Simulation summary

We ran r2SCAN+rVV10 on Ca$_7$Tl$_2$N$_2$Te in Cmmm and found that its cell volume per atom is 23.4 Å^3/atom.
We ran DFT-HSE06 on Y2BiPa3O12 in Cmmm and found that its theoretical energy band gap is 2.89 eV.